V_O + 2 H near the a-SiO₂/a-InGaZnO₄ interface (in the amorphous SiO₂, 5.6 Å away from interface 1) was studied in DFT-HSE06 (remark: one site in one model; this method missed its lab check), where its isotropic H-1 hyperfine coupling constant of the atom with the largest spin density, charge state +1 equals 1455.2 MHz.